Calculated properties

formula	case	theory	remark	result
a-InGaZnO (In:Ga:Zn = 1:3:2)	O atom (bonded to 2 In and 2 Zn; 2.87 Å from the defect) at an O vacancy (charge +2; the missing O was bonded to 1 In and 2 Ga; nearest metals In at 2.2 Å, Ga at 2.4 Å, Ga at 2.8 Å, Ga at 2.9 Å and Zn at 3.0 Å)	r2SCAN meta-GGA	such values missed their lab check; a learned potential made the glass	NQCC C_Q for ¹⁷O -1.84 MHz; EFG asymmetry parameter η 0.39
a-InGaZnO (In:Ga:Zn = 3:1:1)	O atom (bonded to 4 In at 2.12 to 2.36 Å), defect-free, melt-quenched sample 5	LAK on r²SCAN geometries	such values missed their lab check; a learned potential made the glass	NQCC C_Q for ¹⁷O 3.07 MHz